SOGGA run on BiSb2GaSe6, Zn_Ga in a sheet, 1 out of 4 (remark: doubtful: it includes the strain energy of another functional's geometry) finished: substitution energy = 0.23 eV
hybrid DFT (HSE06) run on monoclinic Hf3Ta4NbC8 [P2/m], Bi_Ta (site 1 of 3), 1 out of 8 (remark: doubtful: it includes the strain energy of another functional's geometry) finished: substitution energy = 8.14 eV
DFT (r2SCAN) run on tetragonal Cu2ZnSnS4 [I-4], Bi_S, 1 out of 16 finished: substitution energy = 2.52 eV
DFT-PBEsol run on rhombohedral KSbP2O8 [R-3], N_O (4-fold site), 1 out of 32 finished: substitution energy = 5.69 eV